Simulation summary

HSE06 on r2SCAN geometries gives a Ga atom (neighbours O at 1.80, 1.85, 1.87 and 1.99 Å; nearest metal Zn at 2.86 Å; 2.53 Å from the defect) at an O vacancy (charge +2; the missing O was bonded to 1 In, 1 Ga and 1 Zn; nearest metals In at 1.8 Å, Zn at 2.1 Å, Ga at 2.5 Å, Zn at 2.8 Å and Zn at 3.1 Å) in InGaZnO₄ in a low-density amorphous state at 5.24 g/cm³ (remark: such values missed their lab check; a learned potential made the glass; includes a lasting rearrangement of the glass) a NQCC C_Q for Ga-71 of 35.0 MHz and an electric field gradient asymmetry parameter of 0.61.